DFT results

the (33-65) twin boundary in WC-type TaN by LDA + Landauer transport (remark: the same calculation in r2SCAN missed its lab check on pure metals' clean boundaries; a lower structure may exist; sensitive to the cell, as the crystal has few channels; its magnetic state is unsure) → specific resistance of one spin channel alone (spin up) 91.2 fΩ m², specific resistance of one spin channel alone (spin down) 91.2 fΩ m²
Σ5 (210)[001] symmetric tilt GB in CsCl-type NiAl with Co on Al sites, areal solute density 5.45 atoms/nm² by LDA + Landauer transport (remark: the same calculation in r2SCAN missed its lab check on pure metals' clean boundaries; what a magnetic solute adds depends strongly on the functional; may not be converged) → specific resistance of one spin channel alone (spin up) 2.00 fΩ m², specific resistance of one spin channel alone (spin down) 2.86 fΩ m²
MnP-type NiSi (011) twin boundary with Mn in place of Si, areal solute density 1.51 atoms/nm² by LDA + Landauer transport (remark: the same calculation in r2SCAN missed its lab check on pure metals' clean boundaries; the solute hardly binds there; the solute's site lies off the boundary plane; what a magnetic solute adds depends strongly on the functional; may not be converged) → specific resistance of one spin channel alone (spin up) 4.39 fΩ m², specific resistance of one spin channel alone (spin down) 4.17 fΩ m²
Mn at the Σ9 (114)[1-10] symmetric tilt boundary in face-centred cubic Rh, substituted for Rh, areal solute concentration 0.82 atoms/nm² by r2SCAN + Landauer transport (remark: this method missed its lab check on pure metals' clean boundaries; what a magnetic solute adds depends strongly on the functional; may not be converged) → specific resistance of one spin channel alone (spin up) 0.899 fΩ m², specific resistance of one spin channel alone (spin down) 0.907 fΩ m²
Mn at the grain boundary of a Σ13 (431)[-111] symmetric tilt bicrystal of bcc Mo, substituted for Mo, areal solute concentration 0.99 atoms/nm² by r2SCAN + Landauer transport (remark: this method missed its lab check on pure metals' clean boundaries; what a magnetic solute adds depends strongly on the functional; the functionals differ on the solute's moment; may not be converged) → specific resistance of one spin channel alone (spin up) 1.72 fΩ m², specific resistance of one spin channel alone (spin down) 1.66 fΩ m²
Mo at the Σ5 (210)[001] symmetric tilt grain boundary in fcc Cu, substituted for Cu, areal solute concentration 3.5 atoms/nm² by LDA + Landauer transport (remark: the same calculation in r2SCAN missed its lab check on pure metals' clean boundaries; what a magnetic solute adds depends strongly on the functional; the functionals differ on the solute's moment; may not be converged; its magnetic state is unsure) → specific resistance of one spin channel alone (spin up) 1.53 fΩ m², specific resistance of one spin channel alone (spin down) 1.53 fΩ m²
Co substituting for Al at the Σ3 (112)[1-10] symmetric tilt grain boundary in L12 Al3Sc, 0.61 solute atoms per nm² by r2SCAN + Landauer transport (remark: this method missed its lab check on pure metals' clean boundaries; what a magnetic solute adds depends strongly on the functional; the functionals differ on the solute's moment; may not be converged) → specific resistance of one spin channel alone (spin up) 3.82 fΩ m², specific resistance of one spin channel alone (spin down) 3.82 fΩ m²